First-principles data

an interface-adjacent H interstitial in the Al2SiO5/GaN(0001) heterostructure (2.5 Å into the amorphous Al2SiO5 from interface 1, the Ga face, (0001), of GaN against Al2SiO5, bonded to 1 O at charge +1, bonded to 1 Al + 1 Si at charge -1) was studied in HISS (remark: one site in one model; a metastable level in HSE06; includes a wider rearrangement of the stack; the same calculation in HSE06 missed its lab check), where its transition level above valence band of GaN (0/-1) equals 1.74 eV.
an interface-adjacent O interstitial in the HfO2/GaN(0001) heterostructure (0.3 Å into the GaN from interface 1, the Ga face, (0001), of GaN against HfO2, bonded to 1 Ga + 1 N at charge 0, bonded to 1 Ga + 2 Hf at charge -2) was studied in DFT-r2SCAN (remark: one site in one model; the defect moves or rebonds away from this site; its depth differs with its charge; the same calculation in HSE06 missed its lab check), where its transition level above valence band of GaN (0/-2) equals 0.54 eV.
Within DFT-HSE06, Ge on Ga's site with added H near the interface of Si3N4 on the polar faces of GaN (3.2 Å into the GaN from interface 1, the Ga face, (0001), of GaN against Si3N4) (remark: one site in one model; a metastable level; the passivant doesn't stay bonded at the defect; its depth differs with its charge; this method missed its lab check) is found to have a transition level above valence band of GaN (+2/+1) of 2.55 eV and a transition level above valence band of GaN (+1/0) of 2.53 eV.
Within TASK, C on Ga's site with added H near the interface of Al2O3 on GaN(0001) (1.3 Å into the GaN from interface 1, the Ga face, (0001), of GaN against Al2O3) (remark: one site in one model; one charge is only metastable; the same calculation in HSE06 missed its lab check) is found to have a transition level above valence band of GaN (0/-1) of 3.29 eV.
Within HISS, a gallium vacancy near the interface of SiO2 with the two polar faces of GaN (3.3 Å into the GaN from interface 1, the Ga face, (0001), of GaN against SiO2, at a site bonded to 4 N) (remark: one site in one model; a metastable level in HSE06; the defect moves or rebonds away from this site; the same calculation in HSE06 missed its lab check) is found to have a transition level above valence band of GaN (+3/0) of 0.95 eV.
an Al vacancy near the interface of pseudomorphic Al0.25Ga0.75N on GaN(0001) (6.1 Å into the Al0.25Ga0.75N from interface 2, the N face, (000-1), of GaN against Al0.25Ga0.75N, at a site bonded to 4 N) was studied in TASK (remark: one site in one model; not converged with the cell's size; the same calculation in HSE06 missed its lab check), where its transition level above valence band of GaN (-2/-3) equals 1.60 eV.
Within DFT-r2SCAN, a Ga vacancy near the interface of pseudomorphic Al0.5Ga0.5N on GaN(0001) (1.0 Å into the GaN from interface 1, the Ga face, (0001), of GaN against Al0.5Ga0.5N, at a site bonded to 4 N) (remark: one site in one model; the defect moves or rebonds away from this site; includes a wider rearrangement of the stack; the same calculation in HSE06 missed its lab check) is found to have a transition level above valence band of GaN (+3/0) of 0.06 eV.